At the r²SCAN level, Y2Mg2Ag (I4/mmm) shows a mean atoms-in-molecules (AIM) basin volume for Y of 20.3 Å³, a mean atoms-in-molecules (AIM) basin volume for Mg of 27.2 Å³ and a mean atoms-in-molecules (AIM) basin volume for Ag of 31.9 Å³.
At the r²SCAN level, CaCeF6 (Fm-3m) shows a mean atoms-in-molecules (AIM) basin volume for Ca of 12.0 Å³, a mean atoms-in-molecules (AIM) basin volume for Ce of 15.9 Å³ and a mean atoms-in-molecules (AIM) basin volume for F of 18.4 Å³.
At the r²SCAN level, cadmium metagermanate ilmenite (R-3) shows a mean atoms-in-molecules (AIM) basin volume for Cd of 14.0 Å³, a mean atoms-in-molecules (AIM) basin volume for Ge of 6.3 Å³ and a mean atoms-in-molecules (AIM) basin volume for O of 12.1 Å³.
At the r²SCAN level, BiMg4 (I4/m) shows a mean atoms-in-molecules (AIM) basin volume for Mg of 16.2 Å³ and a mean atoms-in-molecules (AIM) basin volume for Bi of 55.0 Å³.